Calculated properties

Crystal	Space group	System	Method	Remark	⁸⁹Y Fermi contact coupling a_iso [MHz]	⁸⁹Y dipolar hyperfine coupling constant T (A∥ = A_iso + 2T) [MHz]
C-type O3Y2	-	Co-for-Y substitution (Co_Y), charge -2, spin 1, on the Y site with 6 O at a mean 2.28 Å, about C1 symmetry, nucleus: Y with 6 O at 2.23 to 2.36 Å, 3.27 Å from the atom with the most spin	HSE06	hardly checked against measurements for such a metal; the isotropic part lacks core polarization	3.38	0.41
wurtzite AlN	P6_3mc, No. 186	complex of an Y-for-Al substitution and a missing Al atom (Y_Al–v_Al), charge -1, spin 1, about Cs symmetry, nucleus: Y with 5 N at 2.10 to 2.59 Å, part of the defect, 4.19 Å from the atom with the most spin	r²SCAN on HSE06 geometries	the isotropic part lacks core polarization	0.87	-0.73